DFT results

[PBEsol] Sr4RuSi in P4/nmm, wavelength: 633, thickness: 10: volume-normalized absorption cross-section of a small spherical particle in water, averaged over λ = 400–700 nm = 45.5 μm² per μm³, volume-normalized absorption cross-section of a small spherical particle in water, averaged over λ = 700–1350 nm = 8.5 μm² per μm³, imaginary part of the interband dielectric function averaged over 800–2500 nm = 26.1
[PBEsol] Sc4Si7 in P-6m2, wavelength: 633, thickness: 10: volume-normalized absorption cross-section of a small spherical particle in water, averaged over λ = 400–700 nm = 12.7 μm² per μm³, volume-normalized absorption cross-section of a small spherical particle in water, averaged over λ = 700–1350 nm = 3.9 μm² per μm³, imaginary part of the interband dielectric function averaged over 800–2500 nm = 50.0
[PBEsol] Na2Zn15Al2 in R-3m, wavelength: 633, thickness: 10: volume-normalized absorption cross-section of a small spherical particle in water, averaged over λ = 400–700 nm = 7.2 μm² per μm³, volume-normalized absorption cross-section of a small spherical particle in water, averaged over λ = 700–1350 nm = 2.2 μm² per μm³, imaginary part of the interband dielectric function averaged over 800–2500 nm = 78.5
[r2SCAN] Hf2Mn3Ir in R-3m: volume-normalized absorption cross-section of a small spherical particle in water, averaged over λ = 400–700 nm = 12.3 μm² per μm³
[PBEsol] Pr2ZnGe4 in Pnma, wavelength: 633, thickness: 10: volume-normalized absorption cross-section of a small spherical particle in water, averaged over λ = 400–700 nm = 12.8 μm² per μm³, volume-normalized absorption cross-section of a small spherical particle in water, averaged over λ = 700–1350 nm = 4.0 μm² per μm³, imaginary part of the interband dielectric function averaged over 800–2500 nm = 48.7
[r2SCAN+rVV10] BiSb2Te3 in P-3m1: volume-normalized absorption cross-section of a small spherical particle in water, averaged over λ = 400–700 nm = 6.6 μm² per μm³
[r2SCAN] La3CuNi2O9 in P-3c1, wavelength: 633, thickness: 10: volume-normalized absorption cross-section of a small spherical particle in water, averaged over λ = 400–700 nm = 26.1 μm² per μm³, volume-normalized absorption cross-section of a small spherical particle in water, averaged over λ = 700–1350 nm = 10.2 μm² per μm³, imaginary part of the interband dielectric function averaged over 800–2500 nm = 5.4
[r2SCAN] Ca7ZrIrZn in Cmcm, wavelength: 633, thickness: 10: volume-normalized absorption cross-section of a small spherical particle in water, averaged over λ = 400–700 nm = 49.2 μm² per μm³, volume-normalized absorption cross-section of a small spherical particle in water, averaged over λ = 700–1350 nm = 7.8 μm² per μm³, imaginary part of the interband dielectric function averaged over 800–2500 nm = 31.4
[PBEsol] Y4BiTe3 in Pm-3m, wavelength: 633, thickness: 10: volume-normalized absorption cross-section of a small spherical particle in water, averaged over λ = 400–700 nm = 14.6 μm² per μm³, volume-normalized absorption cross-section of a small spherical particle in water, averaged over λ = 700–1350 nm = 17.6 μm² per μm³, imaginary part of the interband dielectric function averaged over 800–2500 nm = 3.8
[PBEsol] U2Cr2C3 in C2/m, wavelength: 633, thickness: 10: volume-normalized absorption cross-section of a small spherical particle in water, averaged over λ = 400–700 nm = 11.3 μm² per μm³, volume-normalized absorption cross-section of a small spherical particle in water, averaged over λ = 700–1350 nm = 3.9 μm² per μm³, imaginary part of the interband dielectric function averaged over 800–2500 nm = 52.8
[r2SCAN] ZnNi4O6 in Cmcm: volume-normalized absorption cross-section of a small spherical particle in water, averaged over λ = 400–700 nm = 12.7 μm² per μm³
[r2SCAN] orthorhombic lanthanum titanium trioxide: volume-normalized absorption cross-section of a small spherical particle in water, averaged over λ = 400–700 nm = 7.0 μm² per μm³
[r2SCAN] Ba6NiIn2 in P2_1/c, wavelength: 633, thickness: 10: volume-normalized absorption cross-section of a small spherical particle in water, averaged over λ = 400–700 nm = 32.0 μm² per μm³, volume-normalized absorption cross-section of a small spherical particle in water, averaged over λ = 700–1350 nm = 7.6 μm² per μm³, imaginary part of the interband dielectric function averaged over 800–2500 nm = 23.9
[PBEsol] Sr3Ca2ZrIr in P4/nmm, wavelength: 633, thickness: 10: volume-normalized absorption cross-section of a small spherical particle in water, averaged over λ = 400–700 nm = 42.2 μm² per μm³, volume-normalized absorption cross-section of a small spherical particle in water, averaged over λ = 700–1350 nm = 7.9 μm² per μm³, imaginary part of the interband dielectric function averaged over 800–2500 nm = 28.4
[r2SCAN] HfSF in P2_13: volume-normalized absorption cross-section of a small spherical particle in water, averaged over λ = 400–700 nm = 7.7 μm² per μm³
[r2SCAN] TaMn2 in Fd-3m: volume-normalized absorption cross-section of a small spherical particle in water, averaged over λ = 400–700 nm = 10.1 μm² per μm³